Computed values

At the DD-PBE0 on HSE06 geometries level, Mo substituting for Zr in monoclinic ZrO<sub>2</sub> [P2<sub>1</sub>/c, No. 14] (charge -1, spin 3/2, about C1 symmetry, nucleus: O with 3 Zr at 2.13 to 2.26 Å and 1 Mo at 2.22 Å, 2.22 Å from the atom with the most spin) shows an isotropic ¹⁷O hyperfine constant A<sub>iso</sub> of -3.58 MHz, a ¹⁷O dipolar hyperfine coupling T (A∥ = a<sub>iso</sub> + 2T) of 1.34 MHz, an eQV_zz/h at the ¹⁷O nucleus of -0.85 MHz and an atomic spin population (Voronoi partitioning) of 0.063 electrons.
According to PBEsol on HSE06 geometries, the vacancy–Hf complex (V<sub>Ge</sub>–Hf<sub>Ge</sub>) in alpha-quartz GeO<sub>2</sub> [P3<sub>1</sub>21, No. 152] (charge -1, spin 1/2, about C1 symmetry, nucleus: O with 1 Ge at 1.70 Å and 1 Hf at 2.02 Å, part of the defect, 3.42 Å from the atom with the most spin) has an isotropic ¹⁷O hyperfine constant A<sub>iso</sub> of 0.03 MHz, a ¹⁷O dipolar hyperfine coupling T (A∥ = a<sub>iso</sub> + 2T) of -0.18 MHz, an eQV_zz/h at the ¹⁷O nucleus of -6.25 MHz and an atomic spin population (Voronoi partitioning) of 0.000 electrons.
According to r²SCAN on HSE06 geometries, the vacancy–C complex (V<sub>Al</sub>–C<sub>Al</sub>) in alpha-Al<sub>2</sub>O<sub>3</sub> [R-3c, No. 167] (charge +3, spin 5/2, about C1 symmetry, nucleus: O with 3 Al at 1.86 to 1.94 Å, 8.9 Å from the atom with the most spin, mean of 2 alike) (remark: in a test radical the isotropic part was over 25% off the all-electron value) has an isotropic ¹⁷O hyperfine constant A<sub>iso</sub> of -17.3 MHz and a ¹⁷O dipolar hyperfine coupling T (A∥ = a<sub>iso</sub> + 2T) of -21.5 MHz.
At the r²SCAN on HSE06 geometries level, Ag substituting for Hf in monoclinic HfO<sub>2</sub> [P2<sub>1</sub>/c, No. 14] (charge -2, spin 1/2, about C1 symmetry, nucleus: O with 4 Hf at 2.10 to 2.27 Å, 4.47 Å from the atom with the most spin) (remark: in a test radical the isotropic part was over 25% off the all-electron value) shows an isotropic ¹⁷O hyperfine constant A<sub>iso</sub> of -6.42 MHz and a ¹⁷O dipolar hyperfine coupling T (A∥ = a<sub>iso</sub> + 2T) of -2.76 MHz.
At the HSE06 hybrid DFT level, the H–Sr complex (H<sub>i</sub>–Sr<sub>Hf</sub>) in HfZrO<sub>4</sub> [Pc, No. 7] (polar orthorhombic phase, Hf and Zr in alternate (001) planes, charge 0, spin 1/2, about C1 symmetry, nucleus: O with 2 Hf at 2.04 to 2.14 Å and 1 Zr at 2.17 Å, 4.56 Å from the atom with the most spin) (remark: this charge is never the stable one) shows an isotropic ¹⁷O hyperfine constant A<sub>iso</sub> of -2.92 MHz, a ¹⁷O dipolar hyperfine coupling T (A∥ = a<sub>iso</sub> + 2T) of -2.99 MHz, an eQV_zz/h at the ¹⁷O nucleus of 1.57 MHz, an asymmetry of the EFG tensor of 0.55, an atomic spin population (Voronoi partitioning) of 0.016 electrons and a p-projected spin magnetization within the atom's PAW sphere of 0.015 electrons.
According to PBEsol on HSE06 geometries, Al on Ga's site next to Mg on Ga's site in β-Ga2O3 [C2/m] (charge +1, spin 1, on the Ga site with 6 O at a mean 2.00 Å and the Ga site with 6 O at a mean 2.00 Å, about C1 symmetry, nucleus: O with 1 Ga at 1.93 Å, 1 Al at 2.00 Å and 1 Mg at 2.16 Å, 3.23 Å from the atom with the most spin) has an isotropic ¹⁷O hyperfine constant A<sub>iso</sub> of -11.1 MHz, a ¹⁷O dipolar hyperfine coupling T (A∥ = a<sub>iso</sub> + 2T) of -40.1 MHz, an eQV_zz/h at the ¹⁷O nucleus of -7.03 MHz and an atomic spin population (Voronoi partitioning) of 0.547 electrons.